Calculated properties

compound & space group & system & method & remark & result \\
\hline
Sr3B2S6 & C2/c & B on S's site, site 8f at 0.22 0.31 0.78 & r2SCAN with HSE06 band edges & further charges may be stable & (0/-1) defect level above the top of the valence band 2.63 eV; (0/-1) defect level below the bottom of the conduction band 0.67 eV; (-1/-2) defect level above the top of the valence band 3.28 eV; (-1/-2) defect level below the bottom of the conduction band 0.02 eV \\
Hf2ZrPt4Sb4 & I-42m & Sn on Sb's site, site 4e at 0 0 0.27, in the growth that favours it most & r2SCAN with HSE06 band edges & - & formation energy at the VBM for charge state 0 0.90 eV; formation energy at the VBM for charge state -1 0.92 eV \\